## dangling bond of N3≡Ga• type near the Al₀.₂₅Ga₀.₇₅N(0001)/Al₂O₃ interface, 0.9 Å into the Al0.25Ga0.75N from interface 1, the Ga face, (0001), of Al0.25Ga0.75N against Al2O3, total charge 0, reaction: Ga-H + NH3 → Ga-NH2 + H2
HSE06 results
remark: one path at one site in one model; an end point may not be fully relaxed; not checked against measurements
energy of the transition state relative to the neutral passivated site alone and NH3 in the gas: 2.07 eV
energy of the final state relative to the neutral passivated site alone and NH3 in the gas: 1.43 eV